DFT results

## double perovskite Mn₂CrSbO₆
Boltzmann equation in the hybrid HSE06 results
share of the lattice thermal conductivity that is tunnelling between modes at 300 K by the Boltzmann equation in HSE06: 12.74 %
mean width of the phonons, as a share of their frequency, at 300 K by the Boltzmann equation in HSE06: 2.60 %